Ga$_5$N$_3$As$_2$ (space group R3m, #160) (biaxial ε$_∥$ = -1%, (10$\bar{1}$0) plane) was studied in DFT (PBEsol) (remark: without LO-TO splitting), where its highest-frequency Γ mode without LO–TO splitting equals 637 cm-1. Within DFT-LDA, L12 TiPt3 (space group Pm-3m) (on the lattice of HfPt3) (remark: without LO-TO splitting) is found to have a highest-frequency Γ mode without LO–TO splitting of 149 cm-1. Ga$_2$In$_4$P$_3$As$_3$ (space group P3m1, #156) was studied in PET-OMAD-S (machine-learned potential) (remark: without LO-TO splitting), where its highest-frequency Γ mode without LO–TO splitting equals 350 cm-1. Within MACE-MPA-0+D3(BJ) (machine-learned potential), KCoO2 (space group P4/nmm) (remark: not the ground state; without LO-TO splitting) is found to have a highest-frequency Γ mode without LO–TO splitting of 709 cm-1.